The (010) surface plane of As₂Ga₃P (Cmc2₁, #36) (t_film = 10.2 Å) was studied in BEEF-vdW, where its CBM depth below vacuum equals 4.0 eV.
Within PET-OMat-S (machine-learned potential), TiCoPtGa (I-4m2) is found to have a second-order elastic constant C44 of 77.70 GPa and a νH of 0.344.
Within r2SCAN meta-GGA, the (100) surface plane of Al₅Pd₂Zr (I4/mmm, #139) (t_film = 4.1 Å) is found to have a vacuum work function of 4.3 eV.
Within r2SCAN+SOC, BaPt₃ (R-3m, #166) is found to have a N(E) within ~0.2 eV of EF of 0.526 states/eV per atom.
Within HSE06 hybrid DFT, CoCuSe₄Sn (Imma, #74) is found to have a V/N of 21 Å^3/atom.
The (11-20) surface of AgSn2Sb (R-3m) (8.4 Å film) was studied in r2SCAN+SOC, where its vacuum work function equals 4.3 eV.
S_N in As₃Ga₆NP₂ (Pm, #6) (1-in-4 replacement) was studied in SevenNet-0+D3(BJ) (machine-learned potential), where its ΔE_sub equals -1.7 eV.
Within MACE-MPA-0 (machine-learned potential), PdIn2 (Fm-3m) is found to have an enthalpy of formation of -0.4 eV/atom.
Ge₄Pd₃RhY₂ (C222, #21) was studied in r2SCAN+SOC, where its N(E) within ~0.4 eV of EF equals 0.477 states/eV per atom.
Cd5S3Te2 (Cm) was studied in HSE06 hybrid DFT, where its length of lattice vector a equals 14.41 Å, its unit-cell edge length b equals 4.359 Å and its unit-cell parameter c equals 10.67 Å.
Within HSE03, SiTe2 (P21/c) is found to have a computed energy band gap of 1.4 eV.
Pd6In5Sn3 (Cm) was studied in PET-OMAD-S (machine-learned potential), where its enthalpy of formation equals -0.4 eV/atom.
Within PET-OMAD-S+D3(BJ) (machine-learned potential), a 2D form of Sb₂Sc₂Se₃Te₃ (Cm, #8) (2 layers thick) is found to have a cleaving energy of 0.8 J m-2.
Within HSE06 hybrid DFT, As_O (site 2 of 2) in kotoite-type B₂Mn₃O₆ (1-in-24 replacement) (remark: not the ground state) is found to have a computed largest spacing between adjacent energy levels near the Fermi level of 1.438 eV, a computed E_gap (HOMO-LUMO) of 1.142 eV, a total spin magnetic moment of the cell of 59 μB and a max. atomic spin moment ms of 4.492 μB.
The (100) surface plane of LiNaTe (Pnma, #62) (t_film = 11.4 Å) was studied in DFT (PBEsol), where its ionization potential equals 5.4 eV.
Within HSE06 hybrid DFT, Ge_Al (next to 6 Al and 8 Ru) in Al₄AuRu₃ (Pmmm, #47) (1-in-16 replacement) is found to have a ΔE_sub of 0.9 eV.
A neutral N interstitial in ZnGaBi (F-43m) (24-atom cell, from the pure elements) was studied in PET-MAD-S 1.6 (machine-learned potential), where its energy of formation equals -0.1 eV.
Bi substituting for Zn in ilmenite-type ZnTiO3 (R-3) (1 in 8) was studied in AM05, where its total spin magnetic moment of the cell equals 0.999 μB and its max. atomic spin moment ms equals 0.217 μB.
Within r2SCAN+rVV10, a neutral Te-on-I antisite in a sheet of CoTeI (36-atom cell) is found to have a vacuum work function of 5.4 eV.
Within TASK, the (100) surface of Co2N (Pnnm) (8.4 Å film) (remark: doubtful: the average over energy may be far from the value at the Fermi level itself, and can even change the other way) is found to have a N(E) within ~0.2 eV of EF of 0.908 states/eV per atom.
Within PBEsol+DMFT, CuFe₂Ge₆Mn₃ (C2/m, #12) is found to have a computed energy band gap of 0.0 eV.
In_Hg in Cu₂GeHgSe₂Te₂ (C2, #5) (1-in-4 replacement) was studied in HSE12, where its N(E) within ~0.4 eV of EF equals 0.123 states/eV per atom.
Within PBEsol+DMFT, neutral Vac_In in CoInSe₃Ti (P2₁/m, #11) (36 atoms/cell) is found to have a largest lasting magnetic moment of any d shell in the paramagnetic regime of 0.981 μB and a maximum short-time (τ = 0) d-shell moment of 1.638 μB.
The (100) surface plane of AuPd (Pmma, #51) (t_film = 9.3 Å) was studied in EAM (force field), where its γ_surf equals 1.2 J m-2.
Pd substituting for Cu in TaPtCu4 (F-43m) (1 in 16) was studied in r2SCAN meta-GGA, where its length of lattice vector a equals 6.774 Å, its doped-site bond distance d_avg, averaged over the 6 nearest neighbours equals 2.454 Å and its volume change per atom equals 1.490 %.
Bi_Te in Hf₃S₅Te (P3m1, #156) (1-in-4 replacement) was studied in OFR2 (remark: doubtful), where its N(E) within ~0.4 eV of EF equals 0.230 states/eV per atom.
In_Ge in As₂GeZn (P-4m2, #115) (1-in-8 replacement) was studied in DFT (PBEsol) (remark: doubtful), where its N(E) within ~0.4 eV of EF equals 0.213 states/eV per atom.
A (10-11) slab of Nb₆Ni₇ (ca. 8 Å thick, outermost niobium exchanged for tantalum) was studied in HSE06 hybrid DFT, where its vacuum work function equals 4.3 eV.
The (101) surface plane of Mg₄SbSn (P4/mmm, #123) (t_film = 7.8 Å) was studied in HSE06 hybrid DFT, where its computed energy band gap equals 0.0 eV.
Ge_Bi in Bi-I (1-in-32 replacement) was studied in TM (remark: doubtful), where its N(E) within ~0.4 eV of EF equals 0.251 states/eV per atom.
Within r2SCAN+SOC, Hf substituting for Zr in MgZr3N (Pm-3m) (1 in 24) is found to have a N(E) within ~0.4 eV of EF of 0.514 states/eV per atom.
Hf_Ta in Cu₄PdTa (F-43m, #216) (1-in-4 replacement) was studied in r2SCAN meta-GGA (remark: doubtful: the average over energy may be far from the value at the Fermi level itself, and can even change the other way), where its N(E) within ~0.4 eV of EF equals 0.449 states/eV per atom.